Simulation summary

Calculations on In₃Sn (111) (space group #221) (13.6 Å film) with r2SCAN yield a surface energy σ of 0.39 J/m2.
Calculations on the (110) surface of MgZrPtAg (space group F-43m) (4.6 Å film) with r2SCAN+SOC (remark: doubtful: it includes the strain energy of another functional's geometry) yield a surface energy σ of 1.32 J/m2.
Calculations on Rb₂NiAs₂ (100) (space group #63) (10.2 Å film) with r2SCAN (remark: doubtful: it includes the strain energy of another functional's geometry) yield a surface energy σ of 0.36 J/m2.
With r2SCAN, we obtain for LaSb (110) (space group #123) (17.5 Å film) a surface energy σ of 0.71 J/m2.
With r2SCAN, we obtain for TlAt (001) (space group #225) (14.0 Å film) a surface energy σ of 0.10 J/m2.
With r2SCAN, we obtain for the (010) surface of CuGeNO (space group Pmc21) (13.5 Å film) a surface energy σ of 1.51 J/m2.
With r2SCAN, we obtain for La₂BiTe (101) (space group #141) (11.6 Å film) a surface energy σ of 0.76 J/m2.
With r2SCAN, we obtain for Ag₃In (0001) (space group #194) (9.5 Å film) a surface energy σ of 0.77 J/m2.
Calculations on PtGeSb (001) (space group #14) (5.8 Å film) with PET-OMat-S (machine-learned potential) yield a surface energy σ of 0.60 J/m2.
With HSE06, we obtain for TaVSi (100) (space group #129) (12.3 Å film) (remark: doubtful: it includes the strain energy of another functional's geometry) a surface energy σ of 3.10 J/m2.
Calculations on Sb₄Te₃ (112̄0) (space group #166) (6.5 Å film) with BEEF-vdW yield a surface energy σ of 0.40 J/m2.
Calculations on Mg₆RhAg (100) (space group #139) (9.1 Å film) with sX-LDA (remark: doubtful: it includes the strain energy of another functional's geometry) yield a surface energy σ of 0.96 J/m2.
Calculations on the (311) surface of BaBi3 (space group Pm-3m) (6.1 Å film) with PBEsol yield a surface energy σ of 0.47 J/m2.
Calculations on CdHg₂SeTe₂ (100) (space group #44) (9.0 Å film) with LDA (remark: doubtful: it includes the strain energy of another functional's geometry) yield a surface energy σ of 0.29 J/m2.
Calculations on MgCd₃STe₃ (112̄0) (space group #160) (11.2 Å film) with HSE06 yield a surface energy σ of 0.24 J/m2.
With PBEsol, we obtain for NbSn₂ (100) (space group #139) (5.4 Å film) a surface energy σ of 1.42 J/m2.
With PBEsol, we obtain for WMoCrC₃ (112̄0) (space group #156) (7.1 Å film) a surface energy σ of 3.76 J/m2.
With vdW-DF3-opt2, we obtain for NaIrS₂ (101̄0) (space group #164) (15.7 Å film) a surface energy σ of 1.01 J/m2.
With HSE06, we obtain for the (001) surface of LiBeN (space group P21/c) (9.4 Å film) a surface energy σ of 2.65 J/m2.
With HSE06, we obtain for TaRh₂ (010) (space group #65) (11.9 Å film) (remark: doubtful: it includes the strain energy of another functional's geometry) a surface energy σ of 2.85 J/m2.
Calculations on GdCuCd (101̄0) (space group #189) (19.2 Å film) with HSE06 (remark: doubtful: it includes the strain energy of another functional's geometry) yield a surface energy σ of 1.29 J/m2.
With r2SCAN, we obtain for LiTiTe₂ (112̄0) (space group #164) (9.7 Å film) a surface energy σ of 0.45 J/m2.
Calculations on the (001) surface of SrIr4In6 (space group I-42m) (5.0 Å film) with optB88-vdW (remark: doubtful: it includes the strain energy of another functional's geometry) yield a surface energy σ of 1.40 J/m2.
Calculations on the (110) surface of CuPtSb (space group F-43m) (8.6 Å film) with PBEsol yield a surface energy σ of 0.99 J/m2.